DFT results

formula	symmetry	system	method	remark	result
Ga5Al3N7P	P3m1	Fe substituting for Ga (site 2 of 5), 20% Fe	DFT (PBEsol)	doubtful: the moment doesn't fit the electron count, so bands are partly filled on this k-mesh	net spin moment of the cell 3.667 μB; largest spin moment on one atom 3.146 μB
Rb2CuAgHfTe4	C222	-	DFT (r2SCAN)	-	elastic Debye temperature 151.7 K; hole mass (harmonic mean over directions) 0.806 m_e
La2YIn3Se6	C2/m	-	DFT (r2SCAN)	-	bulk modulus 38 GPa
MgHgZnS3	P3m1	-	hybrid DFT (HSE06)	-	calculated widest gap near the Fermi level 1.923 eV; calculated gap between filled and empty levels 1.923 eV